Simulation summary

When V substituting for Ti in TiCr2 [Fd-3m] (1 in 8) is calculated with r2SCAN+SOC, the energy of substitution is 0.31 eV. When $\mathrm{Pt_{W}}$ in cubic WO$_{3}$ (Pt doping level: 25%) is calculated with DFT (LDA), the total spin magnetic moment of the cell is 1.996 μB and the max. atomic spin moment m$_{s}$ is 0.477 μB. When Ba$_{2}$SrIn$_{2}$As$_{4}$ [P$\bar{1}$, #2] is calculated with DFT-r2SCAN, the lattice parameter a is 4.365 Å, the b is 7.925 Å and the lattice constant c is 8.654 Å. When $\mathrm{Hg_{Ga}}$ (next to 1 As and 3 P) in Ga$_{3}$P$_{2}$As [P6$_{3}$mc, #186] (substitution level 1/24) is calculated with MN15 (remark: doubtful), the total spin magnetic moment of the cell is 0.000 μB and the max. atomic spin moment m$_{s}$ is 0.000 μB. When the PtNi$_{4}$ (110) surface [I4/m, #87] (8.0-Å-thick slab) is calculated with MACE-MPA-0 (machine-learned potential), the specific surface energy is 2.61 J/m2. When the (110) surface of Zr5Ru [P4/mmm] (6.9 Å film) is calculated with DFT-PBEsol, the workfunction is 3.91 eV. When Ca5In [P-1] is calculated with DFT-r2SCAN, the mean atomic volume is 37.5 Å^3/atom. We ran DFT-r2SCAN on Zr$_{2}$FePtSbAs [Cc, #9] and found that its Zr$_{2}$FePtSb$_{2}$–Zr$_{2}$FePtAs$_{2}$ mixing energy (I$\bar{4}$2d endmembers as reference) is 20.40 meV per atom. We ran DFT-HSE06 on LiBa2AlS4 [P21/m] and found that its calculated E$_{g}$ is 3.21 eV. We ran DFT-HSE06 on ScNbRuRh [F$\bar{4}$3m, #216] and found that its calculated E$_{g}$ is 0.00 eV. We ran DFT-HSE06 on the ZrTa$_{3}$Ga$_{2}$ (110) surface [Fmm2, #42] (6.7-Å-thick slab) (remark: doubtful: it includes the strain energy of another functional's geometry) and found that its specific surface energy is 2.43 J/m2. When HfTa$_{2}$SiGe [Pmc2$_{1}$, #26] is calculated with DFT-r2SCAN, the average distance between Ge and its 9 nearest neighbours is 2.688 Å.